Calculated properties

BaTh(PO4)2 (space group C2/c); r2SCAN+U ΔSCF, scaled to measurement; estimated energy of Ce³⁺'s lowest 4f-5d absorption 4.61 eV
ZnIn2GeO6 (space group R3); DFT-r2SCAN (remark: without LO-TO splitting); top optical phonon 658 cm⁻¹
Ta3Ga2N (space group P4132), carbon at an interstitial site (C_i); DFT-r2SCAN; binding energy of one added C atom -3.10 eV; volume that one added C atom takes up 9.8 Å³; change of the cell's net moment with one C atom added 0.00 μB
Ag2ZnSnTe2Se2 (space group C2); r2SCAN+rVV10; energy of formation -0.30 eV per atom
PrTaO4 (space group P21/c); DFT-r2SCAN (remark: 4f moments left out); net moment 0.00 μB per atom
(011) Th5AsSe4 surface (space group Immm); DFT-PBEsol; work function 3.16 eV
AgSnF6 (space group P-1); DFT-r2SCAN; density 4.86 g/cm³; energy above competing phases -33 meV/atom; cohesive energy 3.60 eV/atom
YIrO4 (space group P2/c), double counting: following, kelvin: 600; r2SCAN+DMFT at 600 K; magnetic ions' share of the states at the poorer edge of the gap by DMFT, taken as 0 if there is no gap or a wide band sets it 0.00 %
rutile SnO2 (space group P42/mnm); r2SCAN+U; bulk modulus 207 GPa [experimental value: bulk modulus = 205 GPa]
Sc4TlAl (space group P-6m2); DFT-r2SCAN; energy of formation -0.37 eV per atom
(11-21) PrPdSn surface (space group P-62m); DFT-r2SCAN; surface energy 1.02 J/m²
(10-12) Sc3SiN2 surface (space group P63/mmc); DFT-PBEsol; surface energy 1.86 J/m²